{"compound": "ZrCuGa", "space_group": "F-43m", "system": "(110) surface, 8.4 Å film", "method": "r²SCAN+rVV10", "mean density of states in a window of roughly ±0.2 eV centred on E_F [states/eV per atom]": 0.571}
{"compound": "GdPdSb", "system": "(10-10) film, about 8 Å thick, with Pt for the outermost Pd", "method": "HSE03", "mean density of states in a window of roughly ±0.2 eV centred on E_F [states/eV per atom]": 0.290, "spin polarization near the Fermi level [%]": 39.20, "largest local spin magnetic moment μ_spin [μ_B]": 7.200}
{"compound": "tetragonal AgNbZr2", "space_group": "P4/mmm, tetragonal", "method": "DFT-r2SCAN", "mean density of states in a window of roughly ±0.2 eV centred on E_F [states/eV per atom]": 0.997, "average band velocity magnitude at E_F [10⁵ m/s]": 3.524}
{"compound": "tetragonal GaNi2Sc3", "space_group": "P4/mmm, tetragonal", "system": "(110) surface, film 11.2 angstroms in thickness", "method": "HISS", "mean density of states in a window of roughly ±0.2 eV centred on E_F [states/eV per atom]": 0.502}
{"compound": "Mg3Zn2Sn", "space_group": "P4/mmm", "system": "(110) surface, 11.7 Å film", "method": "DFT-r2SCAN", "mean density of states in a window of roughly ±0.2 eV centred on E_F [states/eV per atom]": 0.365}
{"compound": "hexagonal IrMg3Ca2", "space_group": "P63/mmc, hexagonal", "system": "(10-10) surface, film 5.1 angstroms in thickness", "method": "mBEEF", "remark": "doubtful", "mean density of states in a window of roughly ±0.2 eV centred on E_F [states/eV per atom]": 0.717}
{"compound": "MoTa4", "system": "thin film exposing the (100) face, ~11 Å slab cut parallel to {210} of the cubic parent structure, with Nb occupying the outermost Ta sites", "method": "WC", "mean density of states in a window of roughly ±0.2 eV centred on E_F [states/eV per atom]": 1.042}
{"compound": "Nb2Se", "system": "thin film exposing the (100) face, with a thickness of about 14 Å", "method": "DFT-r2SCAN", "mean density of states in a window of roughly ±0.2 eV centred on E_F [states/eV per atom]": 0.465}
{"compound": "orthorhombic molybdenum diarsenide (MoAs2)", "space_group": "Cmc21, orthorhombic", "system": "(100) surface, film 9.7 angstroms in thickness", "method": "MS1", "mean density of states in a window of roughly ±0.2 eV centred on E_F [states/eV per atom]": 0.670}
{"compound": "tetragonal Mo8Ti", "space_group": "I4/mmm, tetragonal", "system": "(110) surface, film 13.3 angstroms in thickness", "method": "DFT-r2SCAN", "remark": "doubtful", "mean density of states in a window of roughly ±0.2 eV centred on E_F [states/eV per atom]": 0.725}
{"compound": "CrRh3", "space_group": "P63/mmc", "system": "(0001) surface, 4.2 Å film", "method": "DFT-r2SCAN", "remark": "doubtful", "mean density of states in a window of roughly ±0.2 eV centred on E_F [states/eV per atom]": 1.242, "spin polarization near the Fermi level [%]": 44.87, "largest local spin magnetic moment μ_spin [μ_B]": 3.420}
{"compound": "triclinic Au2GeBi2", "space_group": "P-1, triclinic", "system": "(001) surface, film 9.0 angstroms in thickness", "method": "DFT-HSE06", "mean density of states in a window of roughly ±0.2 eV centred on E_F [states/eV per atom]": 0.386}